Simulation summary

Compound & Case & Method & Remark & Quadrupole coupling C_Q of ¹¹⁵In [MHz] \\
\hline
low-density amorphous InGaZnO$_4$ (5.53 g/cm³) & In atom (bonded to 6 O at 2.04 to 2.48 Å), non-defective cell, melt-quench realization 5 & r²SCAN with semicore states & such values missed their lab check, which had only other elements; a learned potential made the glass & 210 \\